Simulation summary

DFT (r2SCAN) run on 4H-SiC, Mg_Si–Be_Si complex, h-site Si next to h-site Si, N↑ − N↓ equivalent to 2 μB with defect charge 0 and 1 μB with defect charge -1, not the ground-state form but a metastable one at charge -1 (remark: the spin is unsure; such values missed their lab check) finished: reorganization energy in charge state 0, from the optimized geometry of charge state -1 = 0.21 eV, HR factor, q = 0, starting at the q = -1 geometry = 2.8, effective harmonic phonon energy of the q = 0 potential energy curve in the 0/-1 configuration coordinate diagram = 56 meV, reorganization energy in charge state -1, from the optimized geometry of charge state 0 = 0.20 eV, HR factor, q = -1, starting at the q = 0 geometry = 2.7, effective harmonic phonon energy of the q = -1 potential energy curve in the 0/-1 configuration coordinate diagram = 58 meV
r2SCAN with HSE06 band edges run on HfZrO₄ (P2₁), Nᵢ, ordered alloy (remark: a lower state may be missing) finished: lattice relaxation energy for electron capture by the 0 charge state = 1.53 eV
HISS run on wurtzite ZnO (P63mc), Mg on Zn's site next to a vacancy of O, net spin 1 μB at charge +1 and 0 μB at charge 0 (remark: one charge is never the lowest (negative U); the pair isn't bound at some charges; such values missed their lab check) finished: reorganization energy in charge state +1, from the optimized geometry of charge state 0 = 1.30 eV, HR factor, q = +1, starting at the q = 0 geometry = 69, effective harmonic phonon energy of the q = +1 potential energy curve in the +1/0 configuration coordinate diagram = 17 meV, reorganization energy in charge state 0, from the optimized geometry of charge state +1 = 1.20 eV, HR factor, q = 0, starting at the q = +1 geometry = 49, effective harmonic phonon energy of the q = 0 potential energy curve in the +1/0 configuration coordinate diagram = 21 meV
hybrid DFT (HSE06) run on rutile SnO₂ (P4₂/mnm), C_O, μ_tot(q = +3) = 1 μB, μ_tot(q = +2) = 0 μB (remark: it has rearranged away from the named sites; the same atoms are lower as another defect; from an extrapolated curve; such values missed their lab check) finished: reorganization energy in charge state +2, from the optimized geometry of charge state +3 = 1.53 eV
HISS run on β-Si3N4 (P63/m), C on Si's site next to a vacancy of N, on the N site with 3 Si neighbours at a mean 1.73 Å, net spin 1 μB at charge +2 and 0 μB at charge +1 (remark: one charge is never the lowest (negative U); such values missed their lab check) finished: reorganization energy in charge state +2, from the optimized geometry of charge state +1 = 1.58 eV, HR factor, q = +2, starting at the q = +1 geometry = 40, effective harmonic phonon energy of the q = +2 potential energy curve in the +2/+1 configuration coordinate diagram = 36 meV, reorganization energy in charge state +1, from the optimized geometry of charge state +2 = 1.86 eV, HR factor, q = +1, starting at the q = +2 geometry = 36, effective harmonic phonon energy of the q = +1 potential energy curve in the +2/+1 configuration coordinate diagram = 48 meV
DFT (r2SCAN) run on theta-Al₂O₃, V_Al, Al site surrounded by 4 O atoms averaging 1.77 Å away, m_tot(q = -2) = 1 μB, m_tot(q = -3) = 0 μB (remark: an unsure charge correction; such values missed their lab check) finished: reorganization energy in charge state -2, from the optimized geometry of charge state -3 = 0.91 eV, HR factor, q = -2, starting at the q = -3 geometry = 13, effective harmonic phonon energy of the q = -2 potential energy curve in the -2/-3 configuration coordinate diagram = 56 meV, reorganization energy in charge state -3, from the optimized geometry of charge state -2 = 1.38 eV, HR factor, q = -3, starting at the q = -2 geometry = 19, effective harmonic phonon energy of the q = -3 potential energy curve in the -2/-3 configuration coordinate diagram = 64 meV
HISS run on diamond cubic Si (Fd-3m), Ge on Si's site next to Pt on Si's site, net spin 0 μB at charge +2 and 1 μB at charge +1 (remark: the pair isn't bound at some charges; such values missed their lab check) finished: reorganization energy in charge state +2, from the optimized geometry of charge state +1 = 0.16 eV, HR factor, q = +2, starting at the q = +1 geometry = 10, effective harmonic phonon energy of the q = +2 potential energy curve in the +2/+1 configuration coordinate diagram = 16 meV, reorganization energy in charge state +1, from the optimized geometry of charge state +2 = 0.16 eV, HR factor, q = +1, starting at the q = +2 geometry = 10, effective harmonic phonon energy of the q = +1 potential energy curve in the +2/+1 configuration coordinate diagram = 16 meV
HISS run on MgO, Fe_Mg, μ_tot(q = +2) = 4 μB, μ_tot(q = +1) = 5 μB (remark: from an extrapolated curve; such values missed their lab check) finished: reorganization energy in charge state +2, from the optimized geometry of charge state +1 = 1.32 eV, HR factor, q = +2, starting at the q = +1 geometry = 20
DFT (r2SCAN) run on rutile TiO₂ (P4₂/mnm), Tc_Ti, μ_tot(q = +1) = 2 μB, μ_tot(q = 0) = 3 μB (remark: depends on the cell's size; such values missed their lab check) finished: reorganization energy in charge state +1, from the optimized geometry of charge state 0 = 0.69 eV, HR factor, q = +1, starting at the q = 0 geometry = 17, effective harmonic phonon energy of the q = +1 potential energy curve in the +1/0 configuration coordinate diagram = 31 meV, reorganization energy in charge state 0, from the optimized geometry of charge state +1 = 0.74 eV, HR factor, q = 0, starting at the q = +1 geometry = 18, effective harmonic phonon energy of the q = 0 potential energy curve in the +1/0 configuration coordinate diagram = 31 meV
HISS run on ceria (CeO2) (Fm-3m), vacancy of O, net spin 0 μB at charge +2 and 1 μB at charge +1 (remark: such values missed their lab check) finished: reorganization energy in charge state +2, from the optimized geometry of charge state +1 = 1.00 eV, HR factor, q = +2, starting at the q = +1 geometry = 17, effective harmonic phonon energy of the q = +2 potential energy curve in the +2/+1 configuration coordinate diagram = 58 meV, reorganization energy in charge state +1, from the optimized geometry of charge state +2 = 0.98 eV, HR factor, q = +1, starting at the q = +2 geometry = 18, effective harmonic phonon energy of the q = +1 potential energy curve in the +2/+1 configuration coordinate diagram = 54 meV
hybrid DFT (HSE06) run on monoclinic HfO₂, Liᵢ–Sr_Hf complex, μ_tot(q = +2) = 1 μB, μ_tot(q = +1) = 0 μB (remark: from an extrapolated curve; such values missed their lab check) finished: reorganization energy in charge state +2, from the optimized geometry of charge state +1 = 1.17 eV, HR factor, q = +2, starting at the q = +1 geometry = 36
HISS run on diamond (C), Pt_C, N↑ − N↓ equivalent to 2 μB at q = 0 and 3 μB at q = -1, higher-lying local minimum at q = 0 (remark: such values missed their lab check) finished: reorganization energy in charge state 0, from the optimized geometry of charge state -1 = 0.23 eV, HR factor, q = 0, starting at the q = -1 geometry = 6.1, effective harmonic phonon energy of the q = 0 potential energy curve in the 0/-1 configuration coordinate diagram = 38 meV, reorganization energy in charge state -1, from the optimized geometry of charge state 0 = 0.21 eV, HR factor, q = -1, starting at the q = 0 geometry = 6.0, effective harmonic phonon energy of the q = -1 potential energy curve in the 0/-1 configuration coordinate diagram = 36 meV
DD-r2SCAN run on wurtzite AlN (P63mc), Sc on Al's site next to a vacancy of Al, net spin 2 μB at charge +1 and 3 μB at charge 0, in a metastable form at charge 0 (remark: the spin is unsure; may be a broken-symmetry spin state; the pair isn't bound at some charges; such values missed their lab check) finished: reorganization energy in charge state +1, from the optimized geometry of charge state 0 = 0.68 eV, HR factor, q = +1, starting at the q = 0 geometry = 13, effective harmonic phonon energy of the q = +1 potential energy curve in the +1/0 configuration coordinate diagram = 42 meV, reorganization energy in charge state 0, from the optimized geometry of charge state +1 = 0.53 eV, HR factor, q = 0, starting at the q = +1 geometry = 10, effective harmonic phonon energy of the q = 0 potential energy curve in the +1/0 configuration coordinate diagram = 40 meV
hybrid DFT (HSE06) run on GaAs, Wᵢ, μ_tot(q = +2) = 2 μB, μ_tot(q = +1) = 1 μB (remark: such values missed their lab check) finished: reorganization energy in charge state +2, from the optimized geometry of charge state +1 = 0.17 eV, HR factor, q = +2, starting at the q = +1 geometry = 14, effective harmonic phonon energy of the q = +2 potential energy curve in the +2/+1 configuration coordinate diagram = 12 meV, reorganization energy in charge state +1, from the optimized geometry of charge state +2 = 0.18 eV, HR factor, q = +1, starting at the q = +2 geometry = 13, effective harmonic phonon energy of the q = +1 potential energy curve in the +2/+1 configuration coordinate diagram = 13 meV
DFT (r2SCAN) run on wurtzite GaN (P63mc), vacancy of Ga next to interstitial F, net spin 1 μB at charge -1 and 0 μB at charge -2 (remark: the spin is unsure; such values missed their lab check) finished: reorganization energy in charge state -1, from the optimized geometry of charge state -2 = 0.35 eV, HR factor, q = -1, starting at the q = -2 geometry = 8.9, effective harmonic phonon energy of the q = -1 potential energy curve in the -1/-2 configuration coordinate diagram = 27 meV, reorganization energy in charge state -2, from the optimized geometry of charge state -1 = 0.50 eV, HR factor, q = -2, starting at the q = -1 geometry = 13, effective harmonic phonon energy of the q = -2 potential energy curve in the -1/-2 configuration coordinate diagram = 33 meV
hybrid DFT (HSE06) run on BN (F4̄3m), C_N, μ_tot(q = 0) = 1 μB, μ_tot(q = -1) = 0 μB (remark: from an extrapolated curve; such values missed their lab check) finished: reorganization energy in charge state 0, from the optimized geometry of charge state -1 = 0.64 eV, HR factor, q = 0, starting at the q = -1 geometry = 5.5
DFT (r2SCAN) run on α-quartz SiO₂ (P3₂21), F_O–C_O complex, N↑ − N↓ equivalent to 1 μB at q = +2 and 0 μB at q = +1, higher-lying local minimum at q = +1 (remark: one charge is never the lowest (negative U); a lower electronic state was found; the pair isn't bound at some charges; such values missed their lab check) finished: reorganization energy in charge state +2, from the optimized geometry of charge state +1 = 2.08 eV, reorganization energy in charge state +1, from the optimized geometry of charge state +2 = 2.36 eV
hybrid DFT (HSE06) run on baddeleyite (ZrO₂), Mn_Zr, μ_tot(q = 0) = 3 μB, μ_tot(q = -1) = 4 μB (remark: such values missed their lab check) finished: reorganization energy in charge state 0, from the optimized geometry of charge state -1 = 1.23 eV, HR factor, q = 0, starting at the q = -1 geometry = 26, effective harmonic phonon energy of the q = 0 potential energy curve in the 0/-1 configuration coordinate diagram = 41 meV, reorganization energy in charge state -1, from the optimized geometry of charge state 0 = 1.39 eV, HR factor, q = -1, starting at the q = 0 geometry = 31, effective harmonic phonon energy of the q = -1 potential energy curve in the 0/-1 configuration coordinate diagram = 40 meV
hybrid DFT (HSE06) run on InGaZnO₄ (P2/m), N_O–Mg_Zn complex, ordered cation arrangement, at the O site with 2 Ga and 2 Zn nearest neighbours, mean distance 1.99 Å, net magnetization 1 μB in charge state +2 and 0 μB in charge state +1, metastable structure in charge state +1 (remark: one charge is never the lowest (negative U); the pair isn't bound at some charges; such values missed their lab check) finished: reorganization energy in charge state +2, from the optimized geometry of charge state +1 = 1.27 eV, HR factor, q = +2, starting at the q = +1 geometry = 31, effective harmonic phonon energy of the q = +2 potential energy curve in the +2/+1 configuration coordinate diagram = 37 meV, reorganization energy in charge state +1, from the optimized geometry of charge state +2 = 1.31 eV, HR factor, q = +1, starting at the q = +2 geometry = 35, effective harmonic phonon energy of the q = +1 potential energy curve in the +2/+1 configuration coordinate diagram = 34 meV
hybrid DFT (HSE06) run on 2H-MoS₂, Hᵢ, μ_tot(q = +1) = 0 μB, μ_tot(q = 0) = 1 μB (remark: such values missed their lab check) finished: reorganization energy in charge state +1, from the optimized geometry of charge state 0 = 0.72 eV, reorganization energy in charge state 0, from the optimized geometry of charge state +1 = 0.33 eV
hybrid DFT (HSE06) run on GaP, Pd_Ga, μ_tot(q = -1) = 2 μB, μ_tot(q = -2) = 1 μB (remark: the spin is unsure; such values missed their lab check) finished: reorganization energy in charge state -1, from the optimized geometry of charge state -2 = 0.18 eV, HR factor, q = -1, starting at the q = -2 geometry = 11, effective harmonic phonon energy of the q = -1 potential energy curve in the -1/-2 configuration coordinate diagram = 15 meV, reorganization energy in charge state -2, from the optimized geometry of charge state -1 = 0.17 eV, HR factor, q = -2, starting at the q = -1 geometry = 10, effective harmonic phonon energy of the q = -2 potential energy curve in the -1/-2 configuration coordinate diagram = 15 meV
HISS run on beta-Ga₂O₃ (C2/m), V_O–N_O complex, at O sites with 3 Ga neighbors (average 1.91 Å) and 4 Ga neighbors (average 2.01 Å), spin moment 0 μB in the +1 charge state and 1 μB in the 0 charge state, with the +1 charge state in a metastable structure (remark: one charge is never the lowest (negative U); such values missed their lab check) finished: reorganization energy in charge state +1, from the optimized geometry of charge state 0 = 1.98 eV
hybrid DFT (HSE06) run on rhombohedral LaAlO3 (R-3c), N on O's site, net spin 0 μB at charge +3 and 1 μB at charge +2, in a metastable form at charge +3 (remark: a lower electronic state was found; one charge is never the lowest (negative U); such values missed their lab check) finished: reorganization energy in charge state +3, from the optimized geometry of charge state +2 = 1.41 eV
hybrid DFT (HSE06) run on bixbyite Sc₂O₃, F_O, μ_tot(q = +1) = 0 μB, μ_tot(q = 0) = 1 μB (remark: such values missed their lab check) finished: reorganization energy in charge state +1, from the optimized geometry of charge state 0 = 1.33 eV, HR factor, q = +1, starting at the q = 0 geometry = 27, effective harmonic phonon energy of the q = +1 potential energy curve in the +1/0 configuration coordinate diagram = 44 meV, effective harmonic phonon energy of the q = 0 potential energy curve in the +1/0 configuration coordinate diagram = 41 meV, 0 K emission peak width (FWHM) for capture of a VBM hole by the 0 charge state = 0.63 eV
DFT (r2SCAN) run on Ge, N_Ge–C_Ge complex, μ_tot(q = 0) = 1 μB, μ_tot(q = -1) = 0 μB (remark: such values missed their lab check) finished: reorganization energy in charge state 0, from the optimized geometry of charge state -1 = 0.08 eV, HR factor, q = 0, starting at the q = -1 geometry = 4.3, effective harmonic phonon energy of the q = 0 potential energy curve in the 0/-1 configuration coordinate diagram = 20 meV, reorganization energy in charge state -1, from the optimized geometry of charge state 0 = 0.09 eV, HR factor, q = -1, starting at the q = 0 geometry = 4.4, effective harmonic phonon energy of the q = -1 potential energy curve in the 0/-1 configuration coordinate diagram = 20 meV
DD-r2SCAN run on bixbyite In₂O₃ (Ia3̄), Nᵢ, μ_tot(q = +1) = 2 μB, μ_tot(q = 0) = 1 μB (remark: from an extrapolated curve; such values missed their lab check) finished: reorganization energy in charge state 0, from the optimized geometry of charge state +1 = 1.36 eV, HR factor, q = 0, starting at the q = +1 geometry = 32
HISS run on Si2N2O (Cmc21), Cr on Si's site, net spin 3 μB at charge -3 and 4 μB at charge -4 (remark: one charge is never the lowest (negative U); the same atoms are lower as another defect; the spin is unsure; an unsure charge correction; such values missed their lab check) finished: reorganization energy in charge state -3, from the optimized geometry of charge state -4 = 0.88 eV, HR factor, q = -3, starting at the q = -4 geometry = 15, effective harmonic phonon energy of the q = -3 potential energy curve in the -3/-4 configuration coordinate diagram = 47 meV, reorganization energy in charge state -4, from the optimized geometry of charge state -3 = 0.85 eV, HR factor, q = -4, starting at the q = -3 geometry = 15, effective harmonic phonon energy of the q = -4 potential energy curve in the -3/-4 configuration coordinate diagram = 45 meV